Simulation summary

Task: estimate the r2SCAN result for tetragonal Co-Ni-Pt compound CoNi5Pt2 in I4/mmm, No. 139.
Answer: average QTAIM atomic volume of Co 10.7 Å3, average QTAIM atomic volume of Ni 10.6 Å3 and average QTAIM atomic volume of Pt 15.9 Å3

Q: What does r²SCAN+U give for monoclinic F3 O2 Ti2 in Cc, No. 9?
A: The mean Bader effective charge QB of Ti is 2.33 e, the mean Bader effective charge QB of O is -1.21 e and the mean Bader effective charge QB of F is -0.74 e.

Q: What does r²SCAN+U give for Pb2NiPuO8 in Cmmm?
A: The separation of the two highest valence bands in the VBM spin channel is 0.66 eV.

Q: What does r2SCAN give for LaCo2GeP in I4mm?
A: The free-carrier plasma frequency is 4.03 eV, the square root of the mean-square Fermi velocity is 4.42 ×10⁵ m/s, the ρ·λ is 14.8 ×10⁻¹⁶ Ω m², the lowest plasma frequency ωp is 3.56 eV, the maximum plasma frequency is 4.83 eV and the resistivity × MFP along the best axis is 11.0 ×10⁻¹⁶ Ω m².

Task: estimate the r2SCAN result for Ir2Ga9 in Pc.
Answer: stiffness matrix element C11 212 GPa, stiffness matrix element C12 74.1 GPa, stiffness matrix element C13 46.0 GPa, stiffness matrix element C22 205 GPa, stiffness matrix element C23 78.1 GPa and stiffness matrix element C33 190 GPa

Task: estimate the r2SCAN result for tetragonal Mg-Pd-Al compound MgPd3Al2 in P4/mmm, No. 123.
Answer: free-carrier plasma frequency 6.94 eV, square root of the mean-square Fermi velocity 9.18 ×10⁵ m/s, ρ·λ 9.73 ×10⁻¹⁶ Ω m², lowest plasma frequency ωp 6.16 eV, maximum plasma frequency 7.29 eV and resistivity × MFP along the best axis 8.52 ×10⁻¹⁶ Ω m²

Q: What does HSE06 give for orthorhombic ordered Ba1.5Sr1.5MoN4 in P212121, No. 19?
A: The theoretical band-gap energy is 3.13 eV.

Task: estimate the r2SCAN result for orthorhombic Sc-Mg-Pt compound Sc3MgPt2 in Pmc21, No. 26.
Answer: Fermi-level DOS projected onto Sc 3d orbitals (per eV per Sc atom) 1.29 and Fermi-level DOS projected onto Pt 5d orbitals (per eV per Pt atom) 0.15

Q: What does r2SCAN give for monoclinic C1 Cr2 Hf2 Si2 in C2/m, No. 12?
A: The DOS at EF is 0.59 per eV per atom.

Task: estimate the r2SCAN result for rhombohedral titanium zinc carbide Ti2Zn2C in R-3m, No. 166.
Answer: Fermi-level DOS projected onto Ti 3d orbitals (per eV per Ti atom) 0.57, Fermi-level DOS projected onto Zn 3d orbitals (per eV per Zn atom) 0.005 and Fermi-level DOS projected onto C 2p orbitals (per eV per C atom) 0.080

Task: estimate the r2SCAN result for tetragonal Ta-Pd-Ag compound Ta2Pd9Ag in P4/mmm, No. 123.
Answer: interband imaginary permittivity ε″ at 3 eV 23 and interband imaginary permittivity ε″ at 5 eV 6.9

Q: What does r²SCAN with spin–orbit coupling give for tetragonal calcium iron nickel arsenide Ca2FeNi3As4 in P-4m2, No. 115?
A: The MAE density is -0.50 MJ/m³ and the magneto-crystalline anisotropy energy E_MCA is -0.51 meV per magnetic atom.

Q: What does r2SCAN give for tetragonal Ba-Mg-Ga compound BaMgGa3 in I-4m2, No. 119?
A: The mean Bader effective charge QB of Ba is 1.18 e, the mean Bader effective charge QB of Mg is 1.42 e and the mean Bader effective charge QB of Ga is -0.87 e.

Q: What does r2SCAN give for rhombohedral Fr1 I1 O3 in R3m, No. 160?
A: The in-plane electron effective mass m*ab is 0.78 m₀ and the effective electron mass in the c direction is 0.71 m₀.

Q: What does r2SCAN give for orthorhombic C9H7FN2O in P212121, No. 19?
A: The band gap Eg neglecting spin-orbit coupling (r2SCAN) is 3.42 eV.

Task: estimate the HSE06 result for Li3SrCrN3 in R-3.
Answer: theoretical direct gap Eg^dir 1.83 eV